Crystal, Space group, Case, Theory, D(E) averaged from about 0.4 eV below to about 0.4 eV above E_F [states/eV per atom]
trigonal ruthenium iridium silicide RuIr2Si2, "P-3m1, No. 164", "Pd_{Ir} center, 1/12 substitution", DFT (PBEsol), 0.527